compound & symmetry & functional & remark & result \\
\hline
triclinic Ga2ZnTe3S & P1 & r2SCAN and r2SCAN+rVV10 & signs depend on the cell's orientation & Pockels coefficient (r41) 4.52 pm/V; Pockels coefficient (r63) 4.51 pm/V; Pockels coefficient (r52) 4.43 pm/V; Pockels coefficient (r23) 1.11 pm/V; Pockels coefficient (r11) 1.07 pm/V; Pockels coefficient (r51) -1.07 pm/V \\
orthorhombic TaCaO2N & Pmc2_1 & DFT (r2SCAN) & signs depend on the cell's orientation & Pockels coefficient (r33) 54.3 pm/V; Pockels coefficient (r23) 13.8 pm/V; Pockels coefficient (r13) 12.4 pm/V; Pockels coefficient (r42) 8.58 pm/V; Pockels coefficient (r51) 4.99 pm/V \\
c-Na3PSe4 & - & DFT (r2SCAN) & signs depend on the cell's orientation & Pockels coefficient (r41) -3.73 pm/V \\
triclinic BaGeB2Se6 & P1 & DFT (r2SCAN) & signs depend on the cell's orientation & Pockels coefficient (r22) 5.08 pm/V; Pockels coefficient (r11) 2.79 pm/V; Pockels coefficient (r53) -2.69 pm/V; Pockels coefficient (r31) -2.50 pm/V; Pockels coefficient (r61) -1.86 pm/V; Pockels coefficient (r13) 1.70 pm/V \\
monoclinic ZnN6 & C2 & DFT (r2SCAN) & signs depend on the cell's orientation & Pockels coefficient (r22) -2.08 pm/V; Pockels coefficient (r43) -1.14 pm/V; Pockels coefficient (r52) -0.94 pm/V; Pockels coefficient (r12) 0.85 pm/V; Pockels coefficient (r63) -0.65 pm/V; Pockels coefficient (r41) -0.58 pm/V \\
hexagonal MoO3 & P6_3 & DFT (r2SCAN) & signs depend on the cell's orientation & Pockels coefficient (r33) -22.8 pm/V; Pockels coefficient (r51) -13.0 pm/V; Pockels coefficient (r13) -10.7 pm/V; Pockels coefficient (r41) -0.94 pm/V \\
triclinic La4As2O4S5 & P1 & DFT (r2SCAN) & signs depend on the cell's orientation & Pockels coefficient (r11) -4.50 pm/V; Pockels coefficient (r13) -4.18 pm/V; Pockels coefficient (r22) -3.03 pm/V; Pockels coefficient (r51) -1.69 pm/V; Pockels coefficient (r63) 1.66 pm/V; Pockels coefficient (r23) 1.37 pm/V \\
monoclinic ZnCu2SiTe3S & Cm & DFT (r2SCAN) & signs depend on the cell's orientation & Pockels coefficient (r42) -5.77 pm/V; Pockels coefficient (r23) -5.29 pm/V; Pockels coefficient (r13) 2.86 pm/V; Pockels coefficient (r51) 1.95 pm/V; Pockels coefficient (r33) -1.86 pm/V; Pockels coefficient (r53) 1.60 pm/V \\
monoclinic SnMgAsP & Cc & r2SCAN and r2SCAN+rVV10 & signs depend on the cell's orientation & Pockels coefficient (r23) -3.41 pm/V; Pockels coefficient (r13) 3.31 pm/V; Pockels coefficient (r42) -3.20 pm/V; Pockels coefficient (r51) 3.10 pm/V; Pockels coefficient (r53) 0.47 pm/V; Pockels coefficient (r21) 0.43 pm/V \\
orthorhombic GaCdON & Pca2_1 & DFT (r2SCAN) & signs depend on the cell's orientation & Pockels coefficient (r33) 3.73 pm/V; Pockels coefficient (r13) -1.47 pm/V; Pockels coefficient (r42) 0.68 pm/V; Pockels coefficient (r51) -0.63 pm/V; Pockels coefficient (r23) 0.39 pm/V \\
Na4SnO3 & Cc & DFT (r2SCAN) & signs depend on the cell's orientation & Pockels coefficient (r51) 2.58 pm/V; Pockels coefficient (r13) 2.52 pm/V; Pockels coefficient (r31) -1.32 pm/V; Pockels coefficient (r53) -1.11 pm/V; Pockels coefficient (r11) -0.92 pm/V; Pockels coefficient (r23) -0.59 pm/V \\
hemimorphite (Zn4Si2O7(OH)2·H2O) & - & DFT (r2SCAN) & signs depend on the cell's orientation & Pockels coefficient (r13) -0.78 pm/V; Pockels coefficient (r33) -0.67 pm/V; Pockels coefficient (r42) 0.52 pm/V; Pockels coefficient (r51) -0.49 pm/V; Pockels coefficient (r23) 0.05 pm/V \\
tetragonal Y2VO8P & I-4m2 & DFT (r2SCAN) & signs depend on the cell's orientation & Pockels coefficient (r13) -1.02 pm/V; Pockels coefficient (r51) -0.58 pm/V \\
tetragonal TiMg2O4 & - & DFT (r2SCAN) & signs depend on the cell's orientation & Pockels coefficient (r41) -0.34 pm/V \\
monoclinic Nb3O7F & Cm & DFT (r2SCAN) & signs depend on the cell's orientation & Pockels coefficient (r33) 7.02 pm/V; Pockels coefficient (r51) 4.58 pm/V; Pockels coefficient (r13) 2.29 pm/V; Pockels coefficient (r42) 1.34 pm/V; Pockels coefficient (r23) 0.86 pm/V; Pockels coefficient (r11) -0.30 pm/V \\
orthorhombic Sr2GeO4 & Pna2_1 & DFT (r2SCAN) & signs depend on the cell's orientation & Pockels coefficient (r33) 0.52 pm/V; Pockels coefficient (r13) -0.42 pm/V; Pockels coefficient (r42) -0.16 pm/V; Pockels coefficient (r23) -0.13 pm/V; Pockels coefficient (r51) 0.01 pm/V \\
monoclinic HgAgPS4 & Pc & DFT (r2SCAN) & signs depend on the cell's orientation & Pockels coefficient (r11) -6.93 pm/V; Pockels coefficient (r23) -5.04 pm/V; Pockels coefficient (r31) 4.84 pm/V; Pockels coefficient (r42) -4.77 pm/V; Pockels coefficient (r13) 3.50 pm/V; Pockels coefficient (r53) 3.47 pm/V \\
orthorhombic Hg2AgBS4 & Pmn2_1 & DFT (r2SCAN) & signs depend on the cell's orientation & Pockels coefficient (r23) -10.1 pm/V; Pockels coefficient (r51) -9.81 pm/V; Pockels coefficient (r33) 7.16 pm/V; Pockels coefficient (r42) -2.95 pm/V; Pockels coefficient (r13) -1.43 pm/V \\
triclinic GaPOS3 & P1 & DFT (r2SCAN) & signs depend on the cell's orientation & Pockels coefficient (r12) 1.42 pm/V; Pockels coefficient (r13) -1.40 pm/V; Pockels coefficient (r11) 1.39 pm/V; Pockels coefficient (r31) 1.24 pm/V; Pockels coefficient (r43) -1.22 pm/V; Pockels coefficient (r53) 1.17 pm/V \\
C8H4O4Sn & C2 & r2SCAN and r2SCAN+rVV10 & signs depend on the cell's orientation & Pockels coefficient (r61) 3.07 pm/V; Pockels coefficient (r41) -1.89 pm/V; Pockels coefficient (r12) 1.08 pm/V; Pockels coefficient (r52) -1.07 pm/V; Pockels coefficient (r32) -0.63 pm/V; Pockels coefficient (r43) -0.56 pm/V \\
monoclinic BiGeF7 & P2_1 & DFT (r2SCAN) & signs depend on the cell's orientation & Pockels coefficient (r52) -0.12 pm/V; Pockels coefficient (r41) -0.05 pm/V \\
tetragonal Zn2TeS & P-4m2 & DFT (r2SCAN) & signs depend on the cell's orientation & Pockels coefficient (r51) -2.28 pm/V; Pockels coefficient (r13) -2.20 pm/V \\
Cu2InAlSe2S2 & P1 & DFT (r2SCAN) & signs depend on the cell's orientation & Pockels coefficient (r42) 1.09 pm/V; Pockels coefficient (r53) -1.07 pm/V; Pockels coefficient (r23) 1.05 pm/V; Pockels coefficient (r31) -0.82 pm/V; Pockels coefficient (r43) 0.55 pm/V; Pockels coefficient (r22) 0.54 pm/V \\
orthorhombic ZnMgSe2 & Pmn2_1 & r2SCAN and r2SCAN+rVV10 & signs depend on the cell's orientation & Pockels coefficient (r33) 1.16 pm/V; Pockels coefficient (r13) -0.92 pm/V; Pockels coefficient (r51) -0.90 pm/V; Pockels coefficient (r23) -0.57 pm/V; Pockels coefficient (r42) -0.57 pm/V \\